Simulation summary

Lu₃NiOs₅ (P-3m1) by PBE → net moment 0.0 μB per atom